Calculated properties

isolated neutral Li–Cr atom pair, collision treated classically, repulsive wall only, lowest state found, as a function of relative translational energy / scalar-relativistic CCSD(T) (remark: not checked against measurements; less sure, as one determinant describes the pair poorly) / diffusion cross-section Q⁽¹⁾ at E = 100 eV 1.54 Å² / diffusion cross-section Q⁽¹⁾ at E = 300 eV 0.741 Å² / diffusion cross-section Q⁽¹⁾ at E = 1000 eV 0.297 Å² / diffusion cross-section Q⁽¹⁾ at E = 3000 eV 0.109 Å²
the gas-phase reaction HF + Si(OCH3)(OSiH3)3 → CH3OH + SiF(OSiH3)3, second reactant: a molecular model of a methoxy group; surface modeled: silica / PW6B95-D3(BJ)//ωB97X-D3(BJ) (remark: not checked against measurements) / 298 K activation enthalpy for the singlet channel measured from the separated-reactant asymptote 45.2 kJ mol⁻¹
bare Cu(111), reaction [C4H9S]* + HfCp(NMe2)3 → NMe2* + [C4H9S]Hf(C5H5)(NMe2)2 (HfCp(NMe2)3 = (cyclopentadienyl)tris(dimethylamido)hafnium) at a full inhibitor layer of butanethiol (bound by BuSH → C4H9S* + ½ H2; 6.1 per nm²), 1.48 nm² cell, gas at 10 Pa / transition-state theory on rev-vdW-DF2//r2SCAN+rVV10 (remark: not checked against measurements; a structure isn't fully relaxed; a surface atom is drawn up, over an unknown barrier; an inhibitor lifts off the surface, over an unknown barrier; from a constrained structure, not a true saddle; with estimated vibrations) / log10 of the first-order rate constant for reaction of the adsorbed species, in s⁻¹, at 250 °C -17.2
the reaction IrH(PF3)4(g) + 23/2 H2O(g) → Ir(s) + 23/4 O2(g) + 4 PH3(g) + 12 HF(g) / ωB97M(2) with measured sublimation enthalpies (remark: the same calculation in ωB97M-V missed its lab check) / ΔH_298K for the reaction 37.03 eV
Ni solute at the (101̄2)[12̄10] STGB in hcp Ru, number of solute atoms per unit GB area = 1.46 nm⁻² / r²SCAN (remark: this method missed its lab check) / E_seg at the most stable site (reference: most stable site in bulk Ru, negative = bound) -0.56 eV
CoCp(CO)2 adsorbed on Si(100)-(2×1), with one OH and one H on each dimer, and every OH on the same side of the row, intact molecule, surface coverage 0.85 nm^-2 / RPBE-D3//r2SCAN+rVV10 (remark: not checked against measurements) / ΔE_ads (negative means binding) -0.56 eV
Si₂N₂O [Cmc2₁, #36], interstitial magnesium, in the energetically most favorable arrangement on its migration route / HSE (remark: not checked against measurements) / relaxation volume for q = +2, E_F at the VBM -11.5 Å3 / Ω_rel for q = +2 with E_F at the conduction-band minimum 7.0 Å3
amorphous SiO2 with 4.1 F per nm², etch step (*O)2SiF2 + Cl(g) → (*O)SiClF2 + *O• (Cl• breaking the Si-O back bond, from the Si side; once the site has reacted with 1 HF), at a site where one Si atom starts bonded to F at 1.56, F at 1.57, O at 1.60, O at 1.60 Å, 1.45 nm² cell / r2SCAN+rVV10 (remark: this method missed its lab check on barriers; one patch of a glass that a learned potential made; one site of one small amorphous model; semilocal DFT tends to lower or remove radicals' barriers; the surface is metastable, as it has a lower form; without the halogen atom's spin-orbit coupling) / relative energy of the transition state, with the separated reactants as zero 0.91 eV
(0001)-oriented β-Si₃N₄ with 6.0 NH₂ and 6.0 NH surface species per nm², band of the antisymmetric N-H stretch of weakly hydrogen-bonded NH2 bonded to Si (the higher in wavenumber of 2 such; one mode per cell) at the reacting site after the step Mo(CO)6 → Mo(CO)5* + CO, 1.5 nm² per periodic cell / rev-vdW-DF2 (remark: the product may have lower forms) / average length of the stretching bonds 1.018 Å
slab model of the monoclinic ZrO₂ (1̄11) surface (P21/c, free-standing, 8 cation layers), exchange of one O for 2 F on both faces, 4 per face per 44 Å² cell / r2SCAN+rVV10 (remark: not checked against measurements; the k-mesh can miss a band edge) / ionisation energy (mean of both faces) 9.54 eV / electron affinity referenced to the mean vacuum level of the two surfaces 5.36 eV / computed electronic band gap (counting any surface states) 4.18 eV
the gas-phase reaction Hf(MeCp)2(CH3)2 + SiH3NHSiH3 → Hf(N(SiH3)2)(MeCp)(CH3)2 + MeCpH, second reactant: a molecular model of an imide bridge; surface modeled: silicon nitride; MeCpH: 1-methylcyclopentadiene / transition-state theory with Eckart tunneling on PBE0-D3(BJ)//ωB97X-D3(BJ) (remark: not checked against measurements) / log10 of the high-pressure-limit rate constant (cm³ molecule⁻¹ s⁻¹) at 100 °C -32.6 / log10 of the high-pressure-limit rate constant (cm³ molecule⁻¹ s⁻¹) at 200 °C -29.3 / log10 of the high-pressure-limit rate constant (cm³ molecule⁻¹ s⁻¹) at 300 °C -27.0 / log10 of the high-pressure-limit rate constant (cm³ molecule⁻¹ s⁻¹) at 400 °C -25.4
H-covered InN(0001), reaction GaH(g) + H* → GaH2* (insertion in a surface bond) at a surface In atom, H on three top atoms in four, 1.30 nm² cell / transition-state theory on RPBE//r2SCAN+rVV10 (remark: not checked against measurements) / log10 k_ads→TS (k in s⁻¹) at 400 °C 5.0 / log10 k_ads→TS (k in s⁻¹) at 550 °C 6.4 / log10 k_ads→TS (k in s⁻¹) at 700 °C 7.4
gas-phase dissociative ionization e⁻ + SiCl2(NMe3) → SiCl2 + NMe3⁺ + 2 e⁻ / PBE0-D3(BJ)//ωB97X-D3(BJ) (remark: not checked against measurements) / thermochemical onset at 0 K 8.77 eV
freestanding (111) film of cubic-phase CeO₂ (fluorite, space group Fm-3m) with a thickness of 2 cation layers, without adsorbed species / one-shot HSE06 on r2SCAN+rVV10 orbitals and geometries (remark: not checked against measurements; one-shot gaps come out too wide in this compound; the k-mesh can miss a band edge) / mean electron affinity χ of the two faces, referenced to the bulk conduction band minimum 2.76 eV
the aqueous cleavage of the Si-N bond of Si(OH)3-N(SiH3)2 (a cluster model of silicon nitride) by water, 3 further explicit waters, in pure water, an alternative to the lowest path found, direct path with no adduct / LC-ωPBE-D3(BJ)/SMD//B3LYP-D4 (remark: this method missed its lab check; ωB97M-V's Si-N barriers are far below those from measured etch rates) / free energy of activation ΔG_act (25 °C, max. rise from reactants or any prior minimum) 113.2 kJ mol⁻¹
polar orthorhombic (Pca21) HfO2 with Sc on 12.5% of the cation sites and compensating vacancies on 3.12% of the O sites, stress-free, one quasi-random Hf28Sc4O62 cell, uniform polarization reversal with oxygen crossing the cation planes, through Pbcm / HSE06 on r2SCAN+rVV10 geometries (remark: not checked against measurements) / switching barrier E_b 185.7 meV per formula unit
P42/nmc tetragonal HfO₂, Mg on 6.25% of cation sites, compensating O vacancies on 3.12% of O sites, coherent with the (001) plane of the polar phase at 0% biaxial strain, in its own most stable orientation, one SQS supercell (Hf₃₀Mg₂O₆₂) / HSE06 on r2SCAN+rVV10 geometries (remark: not checked against measurements; the tetragonal cell is distorted, and is tetragonal only on average) / computed electronic band gap (counting any defect levels) 5.97 eV
gaseous Ga(OiPr) / PBE0-D3(BJ) / distance from the central Ga to the ligand O atom 1.789 Å / intrinsic atomic orbital charge on the central Ga 0.41 e / Bader partial charge on the Ga centre 0.68 e
α-Al₂O₃, hafnium replacing aluminum, total magnetic moment 1 μB for q = 0 and 0 μB for q = -1 / DD-r2SCAN (remark: a lower electronic state was found; one vibration describes it poorly; such values missed their lab check) / Huang–Rhys factor S for relaxation in charge state 0 from the geometry of charge state -1 52 / effective phonon energy at charge 0, 0/-1 configuration coordinate 45 meV / Huang–Rhys factor S for relaxation in charge state -1 from the geometry of charge state 0 40 / effective phonon energy at charge -1, 0/-1 configuration coordinate 49 meV / free-to-bound emission linewidth at 0 K (hole capture in charge state -1) 0.66 eV
TiSi₂ [Fddd, #70], iridium replacing silicon, cell axes in order of increasing length a, b, c / GGA-PBEsol (remark: not checked against measurements) / defect formation energy relative to the lowest-energy Ir site at the Ti-rich limit where a native defect becomes spontaneous 0.00 eV / defect formation energy relative to the lowest-energy Ir site at the Si-rich limit where a native defect becomes spontaneous 4.70 eV / relative formation energy of Ir (most stable site = 0) at chemical potentials midway between the two limits 2.06 eV
an O vacancy with added 2 H near the interface of amorphous Al2O3 on amorphous InGaZn4O7, 0.4 Å into the amorphous Al2O3 from interface 2 / HISS (remark: one site in one model; a nearby site is lower; a lower state of another sort isn't counted; includes a wider rearrangement of the stack; an unsure charge correction; a lower structure may be missing; not checked against measurements) / binding energy against dissociation into 2 free H atoms (positive = bound), with charge +2 conserved 4.48 eV / energy required to remove 2 H as free atoms, with E_F at the CBM of amorphous InGaZn₄O₇ 4.48 eV
otherwise clean silicon (001)-2×1 surface with one germanium atom just beneath the site, reaction SiH3* → SiH2* + H* (decomposition of an adsorbed fragment; the group's H moves to a surface Si atom that is three or more bonds from its site, and its Si atom bonds to a surface Si atom that is bonded to its site) at the two atoms of one dimer (Si-SiH3 and Si-H), in-plane supercell area 2.36 nm² / HSE06-D3(BJ)//r2SCAN+rVV10 (remark: r2SCAN+rVV10 missed its lab check on barriers; a bare dimer is flat rather than buckled in some state; a spin crossing wasn't calculated; a structure isn't fully relaxed; its electronic state is in doubt; the product isn't quite the equation's) / reverse barrier relative to an intermediate state 0.42 eV
gas-phase dissociation GeMe3(OPh)⁺ → GeMe2(OPh)⁺ + CH3 / ωB97M-V//ωB97X-D3(BJ) (remark: not checked against measurements) / dissociation energy (T = 0 K) 2.29 eV
gaseous TaI3, name: tantalum triiodide / ωB97M-V//ωB97X-D3(BJ) (remark: not checked against measurements; a ground state's spin is unsure; probably a little low, as the bonds to iodine come out too short) / vertical EA 1.81 eV